DFT results

When GaGe2SbTe6 (space group P-31c, trigonal) is calculated with phonons at Γ and the response to a field (r2SCAN+rVV10), the ε_s (AMSET input) is 33.1 and the effective polar optical phonon energy is 16 meV. We ran phonons at Γ and the response to a field (r2SCAN) on RbCu2VTe4 (space group Ama2) (temperature: 300, bands: hse06, carriers: electrons, doping: 19) and found that its ε_s (AMSET input) is 11.7 and its effective polar optical phonon energy is 8 meV. We ran phonons at Γ and the response to a field (r2SCAN) on ScGeAsTe4 (space group Pnma) (temperature: 900, bands: hse06, carriers: holes, doping: 19) and found that its ε_s (AMSET input) is 37.0 and its effective polar optical phonon energy is 17 meV. We ran phonons at Γ and the response to a field (r2SCAN) on the cesium tin bismuth antimonide CsSn3BiSb2 (space group Pnma, orthorhombic) (temperature: 900, bands: hse06, carriers: electrons, doping: 19) and found that its ε_s (AMSET input) is 15.7 and its effective polar optical phonon energy is 9 meV. We ran phonons at Γ and the response to a field (r2SCAN) on the zinc indium gallium oxide ZnInGaO4 (space group Imma, orthorhombic) (temperature: 300, bands: hse06, carriers: electrons, doping: 19) and found that its ε_s (AMSET input) is 11.4 and its effective polar optical phonon energy is 67 meV. We ran phonons at Γ and the response to a field (r2SCAN+rVV10) on Ge10Pb3S3Te10 (space group R3, rhombohedral) (temperature: 300, bands: hse06, carriers: holes, doping: 19) and found that its ε_s (AMSET input) is 59.0 and its effective polar optical phonon energy is 19 meV. We ran phonons at Γ and the response to a field (r2SCAN) on Br4OW (space group I4, tetragonal) (temperature: 600, bands: hse06, carriers: holes, doping: 19) and found that its ε_s (AMSET input) is 7.3 and its effective polar optical phonon energy is 33 meV. We ran phonons at Γ and the response to a field (r2SCAN+rVV10) on the sodium gold antimonide Na2AuSb (space group Cmcm, orthorhombic) (temperature: 600, bands: hse06, carriers: electrons, doping: 19) and found that its ε_s (AMSET input) is 20.8 and its effective polar optical phonon energy is 17 meV. We ran phonons at Γ and the response to a field (r2SCAN+rVV10) on the zinc antimonide ZnSb2 (space group P41212, tetragonal) (temperature: 600, bands: hse06, carriers: electrons, doping: 19) and found that its ε_s (AMSET input) is 13.5 and its effective polar optical phonon energy is 20 meV. We ran phonons at Γ and the response to a field (r2SCAN) on the strontium bismuth nitride Sr3BiN (space group Pm-3m, cubic) (temperature: 900, bands: hse06, carriers: holes, doping: 19) and found that its ε_s (AMSET input) is 29.4 and its effective polar optical phonon energy is 29 meV. We ran phonons at Γ and the response to a field (r2SCAN+rVV10) on AsCd2Sb (space group Pca21, orthorhombic) (temperature: 600, carriers: electrons, doping: 19) and found that its ε_s (AMSET input) is 29.1 and its effective polar optical phonon energy is 11 meV. We ran phonons at Γ and the response to a field (r2SCAN+U) on AgCu3O2 (space group R-3m) (temperature: 900, bands: hse06, carriers: holes, doping: 19) and found that its ε_s (AMSET input) is 8.4 and its effective polar optical phonon energy is 24 meV. We ran phonons at Γ and the response to a field (r2SCAN) on BaAgScTe3 (space group Pnma) (temperature: 600, bands: hse06, carriers: electrons, doping: 19) and found that its ε_s (AMSET input) is 17.3 and its effective polar optical phonon energy is 19 meV. When O1-NiO2 (space group P-3m1) is calculated with phonons at Γ and the response to a field (r2SCAN+U+rVV10), the ε_s (AMSET input) is 12.8 and the effective polar optical phonon energy is 86 meV. We ran phonons at Γ and the response to a field (r2SCAN) on Ca7Sn2Bi2 (space group R-3m) (temperature: 900, bands: hse06, carriers: holes, doping: 19) and found that its ε_s (AMSET input) is 15.5 and its effective polar optical phonon energy is 21 meV. We ran phonons at Γ and the response to a field (r2SCAN+rVV10) on GeSbTe (space group P3m1, trigonal) (temperature: 300, bands: hse06, carriers: electrons, doping: 19) and found that its ε_s (AMSET input) is 66.4 and its effective polar optical phonon energy is 16 meV. When Al2GeS (space group I-42d, tetragonal) is calculated with phonons at Γ and the response to a field (r2SCAN), the ε_s (AMSET input) is 12.2 and the effective polar optical phonon energy is 47 meV. When CdCu2S4Si (space group I-42m, tetragonal) (temperature: 600, bands: hse06, carriers: holes, doping: 21) is calculated with phonons at Γ and the response to a field (r2SCAN), the ε_s (AMSET input) is 9.5 and the effective polar optical phonon energy is 29 meV. When the Pa-Co-Pb compound PaCoPb (space group F-43m, cubic) (temperature: 900, bands: hse06, carriers: holes, doping: 19) is calculated with phonons at Γ and the response to a field (r2SCAN), the ε_s (AMSET input) is 51.2 and the effective polar optical phonon energy is 19 meV. When Co3InSnS2 (space group R-3m) is calculated with phonons at Γ and the response to a field (r2SCAN), the ε_s (AMSET input) is 51.9 and the effective polar optical phonon energy is 20 meV. When the Cs-Au compound CsAu (space group Fm-3m, cubic) (temperature: 600, bands: hse06, carriers: electrons, doping: 19) is calculated with phonons at Γ and the response to a field (r2SCAN+rVV10), the ε_s (AMSET input) is 6.1 and the effective polar optical phonon energy is 9 meV. When the strontium platinum arsenide Sr3PtAs2 (space group R-3c, rhombohedral) (temperature: 600, bands: hse06, carriers: electrons, doping: 19) is calculated with phonons at Γ and the response to a field (r2SCAN), the ε_s (AMSET input) is 16.1 and the effective polar optical phonon energy is 18 meV. We ran phonons at Γ and the response to a field (r2SCAN) on the Ba-Ca-Sn compound BaCaSn (space group Pnma, orthorhombic) (temperature: 600, bands: hse06, carriers: electrons, doping: 19) and found that its ε_s (AMSET input) is 26.0 and its effective polar optical phonon energy is 15 meV. When I-Cu2Se4W (temperature: 600, bands: hse06, carriers: holes, doping: 19) is calculated with phonons at Γ and the response to a field (r2SCAN), the ε_s (AMSET input) is 6.9 and the effective polar optical phonon energy is 25 meV.